Calculated properties

Ca2Rh2As (P-1), P substituting for As, 1 in 6; hybrid DFT (HSE06) (remark: doubtful: it includes the strain energy of another functional's geometry); substitution energy: -0.40 eV
TaNb2Mo2Si10 (Fmmm), (001) surface, 11.4 Å film; hybrid DFT (HSE06); theoretical band gap: 0.00 eV
AlCo2Zr2 (010) (Immm, orthorhombic), 7.8 Å thick layer; r2SCAN+rVV10; surface energy: 2.41 J/m²
Zn3AlMn4 (Im-3m, cubic); DFT (PBEsol); net magnetic moment: 1.27 μB per atom
CrV4Ti (C2/m, monoclinic); DFT (PBEsol); bulk modulus: 185 GPa
zinc-blende beryllium sulfide (F-43m, cubic), Sn(S) defect, sublattice concentration 1/16; RS-DDH; theoretical widest gap near the Fermi level: 1.405 eV; theoretical gap between filled and empty levels: 0.000 eV; net spin moment of the cell: 2 μB; largest spin moment on one atom: 0.620 μB [observed: undoped BeS (F-43m): band gap 5.5 eV]
Hf3Au2CuAl3 (P31m), neutral Al vacancy, 27-atom cell, from the pure elements; r2SCAN+SOC (remark: doubtful: it includes the strain energy of another functional's geometry); formation energy: 2.44 eV
CsH2N (P2_1/m, monoclinic); hybrid DFT (HSE06); formation energy: -0.36 eV per atom [observed: CsH2N (P4/nmm): formation enthalpy -118.4 kJ/mol (single crystal, 298 K)]
ordered In0.125Ga0.625Al0.25N (C222, orthorhombic), P(N) defect (next to 1 Al, 2 Ga and 1 In), sublattice concentration 1/16; DFT (r2SCAN); substitution energy: 2.48 eV
zinc-blende magnesium sulfide, neutral S(i) defect, 54-atom simulation cell; r2SCAN+D3(BJ); theoretical widest gap near the Fermi level: 3.285 eV; theoretical gap between filled and empty levels: 3.285 eV
KC (I4_1/acd, tetragonal), P(C) defect, sublattice concentration 1/16; N12; net spin moment of the cell: 1 μB; largest spin moment on one atom: 0.269 μB
Ga2CuSc2 (100) (P4/mbm, tetragonal), 6.4 Å thick layer; HSE12s (remark: doubtful: it includes the strain energy of another functional's geometry); surface energy: 1.62 J/m²
ScBaAsO5 (C2/c, monoclinic), neutral Ba(i) defect, 32-atom supercell, referenced to the pure elements; DFT (r2SCAN); formation energy: 0.69 eV
Cu2GeS2Te (100) (Imm2, orthorhombic), 3.9 Å thick layer; DFT (PBEsol); theoretical smallest direct gap: 0.318 eV
Cu2Pd6Ge (P-62m, hexagonal); vdW-DF3-opt2; density of states within about 0.2 eV of the Fermi level: 0.476 states/eV per atom
AlIrRuMo5 (Pmm2, orthorhombic); DFT (LDA); density of states within about 0.4 eV of the Fermi level: 0.632 states/eV per atom
lithium arsenide (P6_3/mmc, hexagonal), neutral v(As) defect, 24-atom simulation cell; rev-vdW-DF2 (remark: doubtful: the moment doesn't fit the electron count, so bands are partly filled on this k-mesh); theoretical widest gap near the Fermi level: 0.418 eV; theoretical gap between filled and empty levels: 0.000 eV
RbCaCl3 (P4/mbm), (100) surface, 7.4 Å film; HSE12 (remark: doubtful: it includes the strain energy of another functional's geometry); surface energy: 0.23 J/m²
Cu3SbSe4 (Pmn2_1, orthorhombic); r2SCAN+SOC; density of states within about 0.4 eV of the Fermi level: 0.326 states/eV per atom
Ga12Cu2LaSr (I4/mmm, tetragonal); AM05 (remark: doubtful: it includes the strain energy of another functional's geometry); formation energy: -0.36 eV per atom
Zn3AuMg4 (10-10) (R-3m, rhombohedral), 6.6 Å thick layer; DFT (PBEsol); density of states within about 0.2 eV of the Fermi level: 0.398 states/eV per atom
Ag6CdHg2Sn3S6Se6 (P1); hybrid DFT (HSE06); formation energy: -0.34 eV per atom
Al7Ag2La2Sr (C2/m, monoclinic); OFR2; density of states within about 0.4 eV of the Fermi level: 0.435 states/eV per atom
Ta2Hf2CN3 (P-3m1, trigonal), Nb(Ta) defect, sublattice concentration 1/8; DFT (PBEsol); density of states within about 0.4 eV of the Fermi level: 0.309 states/eV per atom
cesium strontium fluoride (R-3c, rhombohedral), neutral Li(i) defect, 30-atom supercell, referenced to the pure elements; DFT (LDA) (remark: doubtful: it includes the strain energy of another functional's geometry); formation energy: 0.92 eV
Al5Ni4Ru (P4/m, tetragonal); AM05; density of states within about 0.4 eV of the Fermi level: 0.452 states/eV per atom
SnZnAgNaS4 (I-4, tetragonal); r2SCAN0; volume: 23.6 Å³ per atom
CuUSb2 (100) (P4/nmm, tetragonal), 4.3 Å thick layer; DFT (PBEsol); density of states within about 0.2 eV of the Fermi level: 2.173 states/eV per atom; spin polarisation near the Fermi level: 67.35 %; largest spin moment on one atom: 1.917 μB
Ta2PtPd4 (C2/m), (100) surface, 8.9 Å film; HSEsol+SOC (remark: doubtful: it includes the strain energy of another functional's geometry); surface energy: 2.45 J/m²
SnNiBaGe2 (100) (I4mm, tetragonal), 9.1 Å thick layer; BEEF-vdW (remark: doubtful); density of states within about 0.2 eV of the Fermi level: 0.441 states/eV per atom
La2Ir4GeSi3 (P-4m2), neutral La vacancy, 30-atom cell; DFT (PBEsol); density of states within about 0.4 eV of the Fermi level: 0.515 states/eV per atom
Sc5In4Ga (P4/mmm), (110) surface, 9.0 Å film; HSEsol; work function: 3.83 eV